Calculated properties

At the r2SCAN level, ordered Hf0.5Zr1.5Pd [Fmm2] shows a calculated band gap of 0.00 eV.
At the r2SCAN+rVV10 level, CsPd6Ir3Te18 [P-31m] shows a calculated band gap of 0.00 eV.
At the r2SCAN level, NaWO3 [Cmcm] shows a calculated band gap of 0.00 eV.
At the HSE06 level, AlPaO4 [I41/amd] shows a calculated band gap of 4.64 eV.